At the r2SCAN meta-GGA level, LiYPdSi in No. 216 shows a volume of 16.6 Å³ per atom.

According to M06-SX, zinc-blende BeS in F-43m has a volume of 14.2 Å³ per atom.